{"formula": "ZnO in the flat-layer P6_3/mmc-type hexagonal structure (planarity imposed), with Na on 8.33% and Sc on 8.33% of cation sites", "case": "fully relaxed, single Zn40Na4Sc4O48 SQS", "xc": "r2SCAN+rVV10", "mean atomic charge of Zn from Bader analysis [e]": 1.30, "mean atomic charge of Na from Bader analysis [e]": 0.85, "mean atomic charge of Sc from Bader analysis [e]": 2.05, "mean atomic charge of O from Bader analysis [e]": -1.33}
{"formula": "rock salt ZnO with Se on 2.08% of the anion sites", "case": "Zn48O47Se supercell, cell shape and volume relaxed to zero stress", "xc": "r2SCAN+rVV10", "mean atomic charge of Zn from Bader analysis [e]": 1.32, "mean atomic charge of O from Bader analysis [e]": -1.33, "mean atomic charge of Se from Bader analysis [e]": -0.85}
{"formula": "Sr-doped zinc-blende Zn0.67Mg0.33O (4.17% of cations replaced)", "case": "fully relaxed, single Zn30Mg16Sr2O48 SQS", "xc": "r2SCAN+rVV10", "mean atomic charge of Zn from Bader analysis [e]": 1.26, "mean atomic charge of Mg from Bader analysis [e]": 1.73, "mean atomic charge of Sr from Bader analysis [e]": 1.53, "mean atomic charge of O from Bader analysis [e]": -1.43}
{"formula": "Cd-substituted ZnS in the layered hexagonal phase, kept flat, with Cd at 33.3% cation-site occupancy", "case": "fully relaxed, single Zn32Cd16S48 SQS", "xc": "r2SCAN+rVV10", "mean atomic charge of Zn from Bader analysis [e]": 1.00, "mean atomic charge of Cd from Bader analysis [e]": 0.98, "mean atomic charge of S from Bader analysis [e]": -0.99}
{"formula": "Ca-substituted Zn0.67Mg0.33O in the layered hexagonal phase, kept flat, with Ca at 8.33% cation-site occupancy", "case": "fully relaxed, single Zn28Mg16Ca4O48 SQS", "xc": "r2SCAN+rVV10", "mean atomic charge of Zn from Bader analysis [e]": 1.29, "mean atomic charge of Mg from Bader analysis [e]": 1.74, "mean atomic charge of Ca from Bader analysis [e]": 1.50, "mean atomic charge of O from Bader analysis [e]": -1.46}